DFT results

Compound; Space group; Method; Remark; Energy relative to the composition-weighted average of Cd₂SSe and Zn₂SSe in their P-4m2 forms [meV per atom]
orthorhombic ZnCdSSe; I2₁2₁2₁, no. 24; r2SCAN; doubtful: it includes the strain energy of another functional's geometry; 5.736
orthorhombic ZnCd₃S₂Se₂; Fmm2, no. 42; PBE+D3(BJ)+U; doubtful: it includes the strain energy of another functional's geometry; 5.017